Calculated properties

Q: What does r²SCAN give for tetragonal Al2S2Te (space group I41md)?
A: The bulk modulus K is 32 GPa.